First-principles data

Na4HF3 (#221) was studied in r²SCAN, where its average QTAIM charge of Na equals 0.87 e, its average QTAIM charge of H equals -0.79 e and its average QTAIM charge of F equals -0.90 e. LiBF4·H2O (#52) was studied in r²SCAN, where its volume per atom equals 9.3 A^3/atom. BaPtBi (#187) was studied in r2SCAN+rVV10, where its nearest-neighbour bond length d(Pt–Bi) equals 2.72 Å and its nearest-neighbour bond length d(Ba–Pt) equals 3.63 Å. Fe3B (Cmcm) was studied in r²SCAN, where its reflectance at 450 nm equals 51 %, its reflectance at 550 nm equals 55 %, its reflectance at 633 nm equals 56 % and its reflectance at 650 nm equals 57 %. K4HgPu3O12 (P-1) was studied in r2SCAN+U, where its volume per atom equals 15.5 A^3/atom. C13H14FIN2 (P-1) was studied in r2SCAN+rVV10, where its m* of holes at 2° from the a-axis equals 15 m₀ and its effective mass of holes at an angle of 7° to [01−1] equals 30 m₀. Within r²SCAN, RbCr(SeO4)2 (#147) is found to have a ⟨V_Bader⟩(Rb) of 27.2 Å3, a ⟨V_Bader⟩(Cr) of 7.6 Å3, a ⟨V_Bader⟩(Se) of 8.3 Å3 and a ⟨V_Bader⟩(O) of 15.8 Å3. Within r2SCAN shifted to the HSE06 gap, K2Mg(SeO3)2 (#166) is found to have a real part of the refractive index at 589 nm with the electric field perpendicular to c of 1.82 and a refractive index n in the crystallographic c direction at λ = 589 nm of 1.65.